First-principles data

Calculations on Ni(CO)₃/δ-Ni₂Si(100) (Ni-terminated, axes b < a < c) with rev-vdW-DF2 yield a d(Ni_ads–Si_surf), shortest of 2.27 angstrom, a minimum Ni-Ni bond length between adsorbate and surface of 2.45 angstrom, a d(C_ads–Ni_surf), shortest of 1.80 angstrom, a longest Ni-C bond length in the adsorbate of 2.11 angstrom and a longest C-O bond length in the adsorbate of 1.17 angstrom.

Calculations on Ni(cyclo[CCHCHCHCH])(CH2CHCH2) adsorbed on Ni/Si-terminated NiSi(111) with rev-vdW-DF2 yield a d(Ni_ads–Si_surf), shortest of 2.28 angstrom, a minimum Ni-Ni bond length between adsorbate and surface of 2.61 angstrom, a d(C_ads–Si_surf), shortest of 1.85 angstrom, a longest C-C bond length in the adsorbate of 1.48 angstrom and a longest Ni-C bond length in the adsorbate of 2.27 angstrom.